Simulation summary

| Formula | System | Functional | Remark | Result |
|---|---|---|---|---|
| β-Si3N4(0001) with surface densities of 6.0 nm⁻² for NH2 and 6.0 nm⁻² for NH | band of the wag of CH2 bonded to C and Ru (the lower in wavenumber of 2 such; one mode per cell) at the reacting site after the step Ru(dmbd)(CO)3 → Ru(dmbd)(CO)2* + CO (dmbd = 2,3-dimethylbutadiene), cell area 1.5 nm² | r2SCAN+rVV10 | such values missed their lab check in r2SCAN+rVV10; the product may have lower forms | wave number (harmonic) 895 cm^-1; harmonic wavenumber with deuterium substituted for hydrogen 701 cm^-1 |
| SiO2(101) (α-cristobalite, 4.9 NH2/nm²) | band of the Si-N stretch of NH2 bonded to Si (mixed with the motion of the slab's own bonds; 4 modes per cell) at the reacting site after the step N-H* + HfCl4 → N-HfCl3* + HCl, cell area 1.6 nm² | rev-vdW-DF2 | such values missed their lab check in r2SCAN+rVV10; one of several forms of this termination; the product may have lower forms | harmonic vibrational frequency (intensity-weighted average) 855 cm^-1 |
| amorphous InGaZnO4 with 6.9 OH per nm² | band of the Si-H stretch of SiH2 bonded to two O (the lower in wavenumber of 2 such; one mode per cell) at the reacting site after the step O-H* + O-SiH2(NEt2)* → (O)2SiH2* + HNEt2 (earlier: SiH2(NEt2)2 binds at O-H and loses NEt2 as HNEt2), 1.2 nm² cell | DFT (PBEsol) | such values missed their lab check in r2SCAN+rVV10; one small patch, and a learned potential made the glass; the product may have lower forms | wave number (harmonic) 2037 cm^-1 |
| (2×1)-reconstructed Ge(100) surface with each dimer capped by one SH and one H and all SH on the same side of the row | band of the bend of SH bonded to Ge (one mode per cell) at the reacting site after the step S-H* + MoO2Cl2 → S-MoO2Cl* + HCl, cell area 1.3 nm² | r2SCAN+rVV10 | the product may have lower forms | wave number (harmonic) 739 cm^-1; harmonic wavenumber with deuterium substituted for hydrogen 538 cm^-1 |
| Ru(0001) with 0.25 ML of O in hcp hollows, (2×2) | band of the skeletal bend at N bonded to two C and two Ru (mixed with the Hf-N stretch of N bonded to two C and Hf; motion of the slab's own bonds; the lower in wavenumber of 2 such; one mode per cell) at the reacting site after the step Hf(NMe2)4 → Hf(NMe2)3* + NMe2*, cell area 1.0 nm² | r2SCAN+rVV10 | such values missed their lab check in r2SCAN+rVV10; the product may have lower forms | wave number (harmonic) 310 cm^-1; harmonic wavenumber with deuterium substituted for hydrogen 277 cm^-1 |
| 4H-CSi | native C interstitial adjacent to vanadium on the Si site, 4H polytype, charge +1, C3v symmetry, local vibrational mode: the only one, mainly a stretch of C-C | PBEsol at r2SCAN's lattice | the ground state's spin is unsure | wave number within the harmonic approximation 1580 cm^-1 |
| OH-covered monoclinic HfO2(-111) (2.3 terminal OH nm⁻², 2.3 bridging OH nm⁻²) | band of the bend of OH bonded to two Hf (the 3rd highest in wavenumber of 4 such; one mode per cell) at the reacting site after the step O-H* + RuCp2 → O-Ru(C5H5)* + CpH, cell area 1.3 nm² | r2SCAN+rVV10 | such values missed their lab check in r2SCAN+rVV10; the product may have lower forms | wave number (harmonic) 819 cm^-1; harmonic wavenumber with deuterium substituted for hydrogen 616 cm^-1 |
| bare Si(001)-2×1 | band of the rock of AsH2 bonded to Si (one mode per cell) at the reacting site after the step AsH3(g) → AsH2* + H* (at the two atoms of one dimer (bare Si and bare C)), cell area 2.4 nm² | r2SCAN+rVV10 | the product may have lower forms | wave number (harmonic) 629 cm^-1 |